First-principles data

| Formula | Case | Functional | Remark | Result |
|---|---|---|---|---|
| H interstitial near the interface of SiO<sub>2</sub> and Si<sub>0.5</sub>Ge<sub>0.5</sub>(001) strained to Si | 0.6 Å deep in the amorphous SiO<sub>2</sub> measured from interface #1, number of Si bonds 2 for charge +1 e and 1 for charge -1 e | hybrid DFT (HSE06) | one site in one model; a metastable level; its rebonding leaves an atom further out short of a bond; this method missed its lab check | energy of the +1/0 transition level relative to the valence-band edge of Si<sub>0.5</sub>Ge<sub>0.5</sub> 0.27 eV; E<sub>C</sub> − E<sub>t</sub> (+1/0, Si<sub>0.5</sub>Ge<sub>0.5</sub>) 0.47 eV; Fermi level above the amorphous SiO<sub>2</sub> VBM at which charge states +1 and 0 have equal formation energy 4.29 eV; trap depth below the conduction band of amorphous SiO<sub>2</sub>, +1/0 transition 3.18 eV; energy of the 0/-1 transition level relative to the valence-band edge of Si<sub>0.5</sub>Ge<sub>0.5</sub> 0.09 eV; E<sub>C</sub> − E<sub>t</sub> (0/-1, Si<sub>0.5</sub>Ge<sub>0.5</sub>) 0.65 eV |
| N on Ge's site near the interface of pseudomorphic Si0.5Ge0.5 on Si(001) | Si<sub>0.5</sub>Ge<sub>0.5</sub> side of interface 1, d = 3.1 Å | DFT (r2SCAN) | one site in one model; one charge is only metastable; the same calculation in HSE06 missed its lab check | energy of the +1/0 transition level relative to the valence-band edge of Si<sub>0.5</sub>Ge<sub>0.5</sub> -0.23 eV |